Computed values

| compound | system | theory | remark | transition-state energy relative to the gas-phase reactant [eV] |
|---|---|---|---|---|
| the reaction Mo(PhMe)2* → Mo(cyclo[C(CH2)CHCHCHCHCH])(PhMe)* + H* on Mo(110) precovered with 9.1 NH per nm² | 1.75 nm² cell | RPBE//rev-vdW-DF2 | the layer has a lower arrangement that the search missed; the barrier may be too high, as the path starts above the reactants' lowest state; the layer rearranges into a higher form than its reference, and a lower one may exist; any barrier to entering the layer is left out | 2.70 |